Calculated properties

When BaNiO3-type TiBaSe3 is calculated with rev-vdW-DF2, the density is 5.53 g/cm^3 and the D(EF) is 0.322 per eV per atom. We ran DFT-r2SCAN on Ba2BiInO6 in Fm-3m and found that its density is 7.61 g/cm^3, its formation energy ΔEcp relative to the most competing phases is -29 meV/atom and its cohesive energy is 4.72 eV/atom. When MoK2Ge2 in R-3 is calculated with DFT-r2SCAN, the density is 3.62 g/cm^3, the formation energy ΔEcp relative to the most competing phases is 419 meV/atom, the cohesive energy is 2.83 eV/atom and the D(EF) is 0.38 per eV per atom. We ran DFT-r2SCAN on InNa2O2F in Pmmn and found that its density is 4.79 g/cm^3, its formation energy ΔEcp relative to the most competing phases is 27 meV/atom and its cohesive energy is 4.06 eV/atom. When BiLiSb in F-43m is calculated with DFT (LDA), the density is 7.68 g/cm^3 and the D(EF) is 0.40 per eV per atom. We ran r²SCAN+rVV10 on HgBi2Pb2Te5 in R-3m and found that its density is 8.26 g/cm^3, its formation energy ΔEcp relative to the most competing phases is 25 meV/atom, its cohesive energy is 2.76 eV/atom and its D(EF) is 0.00 per eV per atom. Experimentally, Bi2Pd (α, C2/m) has a density of 11.65 g/cm³ (X-ray density). We ran r²SCAN+rVV10 on Bi2Pd in P-3m1 and found that its density is 11.25 g/cm^3, its cohesive energy is 3.33 eV/atom and its D(EF) is 0.544 per eV per atom. We ran r²SCAN+rVV10 on Na3Rb5Te4 in Pm and found that its density is 3.67 g/cm^3, its formation energy ΔEcp relative to the most competing phases is 16 meV/atom and its cohesive energy is 2.65 eV/atom. We ran DFT-r2SCAN on Cs2SiOTe2 in P2_1/m and found that its density is 4.00 g/cm^3, its formation energy ΔEcp relative to the most competing phases is 72 meV/atom and its cohesive energy is 3.71 eV/atom. Experiment gives MgSb2O4 (P42/mbc) a density of 5.09 g/cm³. When schafarzikite-type MgSb2O4 is calculated with r²SCAN+rVV10, the density is 5.22 g/cm^3, the formation energy ΔEcp relative to the most competing phases is -43 meV/atom and the cohesive energy is 4.64 eV/atom. When GaCr3N in P-4m2 is calculated with DFT-r2SCAN, the density is 6.35 g/cm^3, the formation energy ΔEcp relative to the most competing phases is 41 meV/atom, the cohesive energy is 3.97 eV/atom and the D(EF) is 0.48 per eV per atom. When La2Ge5Si in Amm2 is calculated with r²SCAN+rVV10, the density is 6.48 g/cm^3, the cohesive energy is 4.68 eV/atom and the D(EF) is 0.381 per eV per atom.